First-principles data

* Sr4SSe3(10-10) (R-3m), 3.8 Å slab: PBEsol calculated band gap 0.00 eV
* CsGeBr2Cl(010) (Cm), 16.0 Å slab: PBE calculated band gap 2.29 eV
* SiSn (F-43m): GLLB-SC calculated band gap 0.98 eV
* beta-Si3N4 (P63/m): PBE0@PBE calculated band gap 6.49 eV; vs measured: Si3N4 (amorphous): band gap = 5.0 eV (approximate value)
* AlBN2(11-20) (R3m), 14.2 Å slab: HSE06 (remark: doubtful: the cells may differ in a second way, such as a distortion that only some of them made, so their differences needn't come from the stated change) calculated band gap 3.55 eV
* Sb3In2(10-11) (P-3m1), 14.3 Å slab: AM05 calculated band gap 0.00 eV
* Al4P2AsSb (Cm): PBEsol calculated band gap 0.72 eV
* rock-salt AgCl(001) (Fm-3m), 16.8 Å slab: HSE06 calculated band gap 2.54 eV; vs measured: bulk AgCl (rock-salt, Fm-3m): band gap = 3.2 eV (300 K, indirect)